Pd4Ag3 (R-3m), (10-17) surface by r²SCAN (remark: on (10−17), with the saddle 0.32 eV below the gas) => O2 dissociation barrier starting from the gas-phase molecule at the r2SCAN level 0.00 eV
Pd3Ag4 (Immm), (110) surface by r²SCAN (remark: on (110), next to Ag and Pd) => O2 dissociation barrier starting from the gas-phase molecule at the r2SCAN level 0.38 eV, r2SCAN O2* dissociation barrier 1.059 eV, DFT-r2SCAN transition-state energy for bond cleavage in O2 0.38 eV, DFT-r2SCAN energy of side-by-side O2 dissociation products -0.88 eV
PtZnGe (F-43m), (111) surface by r²SCAN (remark: on the Ge side of (111), with the saddle 0.44 eV below the gas) => O2 dissociation barrier starting from the gas-phase molecule at the r2SCAN level 0.00 eV